When the (11-20) surface of YAlO3 (R-3c) (7.9 Å film) is calculated with r2SCAN meta-GGA, the average nearest-neighbor distance ⟨dNN⟩ is 1.927 Å, the z_max − z_min of the slab's atomic positions is 7.144 Å and the shortest interatomic distance is 1.815 Å.
When the (11-20) surface of wurtzite GaSb (P63mc) (6.4 Å film) is calculated with DFT-LDA, the average nearest-neighbor distance ⟨dNN⟩ is 2.606 Å, the z_max − z_min of the slab's atomic positions is 4.732 Å and the shortest interatomic distance is 2.590 Å.
When the (110) surface of MnS (Fm-3m) (8.5 Å film) is calculated with DFT-LDA, the average nearest-neighbor distance ⟨dNN⟩ is 2.335 Å, the z_max − z_min of the slab's atomic positions is 6.878 Å and the shortest interatomic distance is 2.304 Å.
When the (100) orthorhombic magnesium germanium nitride surface (Pna21, no. 33) (11.0 Å slab) is calculated with DFT (PBEsol), the average nearest-neighbor distance ⟨dNN⟩ is 1.867 Å, the z_max − z_min of the slab's atomic positions is 9.365 Å and the shortest interatomic distance is 1.757 Å.
When the (001) Cr3S4-type tricobalt tetraselenide surface (15.8 Å slab) is calculated with DFT (PBEsol), the average nearest-neighbor distance ⟨dNN⟩ is 2.298 Å, the z_max − z_min of the slab's atomic positions is 15.12 Å and the shortest interatomic distance is 2.217 Å.
When the (100) GaInTe5 surface (I-4, no. 82) (15.9 Å slab) is calculated with DFT (PBEsol), the average nearest-neighbor distance ⟨dNN⟩ is 2.699 Å, the z_max − z_min of the slab's atomic positions is 14.81 Å and the shortest interatomic distance is 2.581 Å.
When the (010) HfSi2Ti surface (Pmc21, no. 26) (15.4 Å slab) is calculated with DFT (PBE), the average nearest-neighbor distance ⟨dNN⟩ is 2.527 Å, the z_max − z_min of the slab's atomic positions is 14.49 Å and the shortest interatomic distance is 2.393 Å.
When the (001) Ge2Si4Ta3 surface (C222, no. 21) (19.9 Å slab) is calculated with DFT (PBEsol), the average nearest-neighbor distance ⟨dNN⟩ is 2.561 Å, the z_max − z_min of the slab's atomic positions is 17.94 Å and the shortest interatomic distance is 2.526 Å.
We ran DFT (PBEsol) on the (010) IrO4Ti surface (P21/c, no. 14) (4.8 Å slab) and found that its average nearest-neighbor distance ⟨dNN⟩ is 1.868 Å, its z_max − z_min of the slab's atomic positions is 4.013 Å and its shortest interatomic distance is 1.791 Å.
We ran DFT (PBEsol) on the (11-20) AlCInTe surface (R3m, no. 160) (5.4 Å slab) and found that its average nearest-neighbor distance ⟨dNN⟩ is 2.222 Å, its z_max − z_min of the slab's atomic positions is 4.779 Å and its shortest interatomic distance is 1.924 Å.
We ran r2SCAN meta-GGA on the (010) AlB8GaLu2 surface (Amm2, no. 38) (13.8 Å slab) and found that its average nearest-neighbor distance ⟨dNN⟩ is 1.960 Å, its z_max − z_min of the slab's atomic positions is 12.83 Å and its shortest interatomic distance is 1.707 Å.
When the (11-20) surface of Ga2NP (P3m1) (5.3 Å film) is calculated with DFT (PBEsol), the average nearest-neighbor distance ⟨dNN⟩ is 2.002 Å, the z_max − z_min of the slab's atomic positions is 4.315 Å and the shortest interatomic distance is 1.855 Å.
When the (110) anatase-type zirconium(IV) oxide surface (I41/amd, no. 141) (7.1 Å slab) is calculated with DFT (PBEsol), the average nearest-neighbor distance ⟨dNN⟩ is 1.993 Å, the z_max − z_min of the slab's atomic positions is 5.862 Å and the shortest interatomic distance is 1.933 Å.
When the (001) AgO4Sr2 surface (I4/mmm, no. 139) (12.5 Å slab) is calculated with DFT (PBE), the average nearest-neighbor distance ⟨dNN⟩ is 2.190 Å, the z_max − z_min of the slab's atomic positions is 10.38 Å and the shortest interatomic distance is 2.049 Å.
When the (110) surface of HfZrN2 (P4/mmm) (11.4 Å film) is calculated with DFT (PBE), the average nearest-neighbor distance ⟨dNN⟩ is 2.238 Å, the z_max − z_min of the slab's atomic positions is 9.342 Å and the shortest interatomic distance is 2.162 Å.
When the (010) Si2YbZr surface (Amm2, no. 38) (8.2 Å slab) is calculated with DFT (PBE), the average nearest-neighbor distance ⟨dNN⟩ is 2.636 Å, the z_max − z_min of the slab's atomic positions is 6.894 Å and the shortest interatomic distance is 2.388 Å.